r2SCAN meta-GGA gives ordered MgIn0.5Ga0.5 (Fm-3m, #225) an imaginary part of the interband dielectric function at 3 eV of 9.9 and an imaginary part of the interband dielectric function at 5 eV of 1.2.
r2SCAN meta-GGA gives Na2LiAs2 (C2/m, #12) an imaginary part of the interband dielectric function at 0.5 eV of 9.2, an imaginary part of the interband dielectric function at 0.75 eV of 5.4, an imaginary part of the interband dielectric function at 1 eV of 2.5, an imaginary part of the interband dielectric function at 1.25 eV of 1.4, an imaginary part of the interband dielectric function at 1.5 eV of 1.0 and an imaginary part of the interband dielectric function at 2 eV of 1.7.